Calculated properties

* tetragonal MnZnCr4S8 in #119: r²SCAN lattice parameter a 7.102 Å, c lattice constant 10.05 Å